DFT results

DFT-PBE run on SnGe3F8 [C2] (remark: doubtful: it includes the strain energy of another functional's geometry) finished: mixing energy relative to SnF₂ and GeF₂ in the P41212 structure = -3.113 meV/atom